First-principles data

Q: What does HISS give for In₂NiPd₅Sn₄ (space group Immm)?
A: The calculated Eg is 0.00 eV.

Task: estimate the HSEsol result for hexagonal CoGeMn.
Answer: calculated Eg 0.00 eV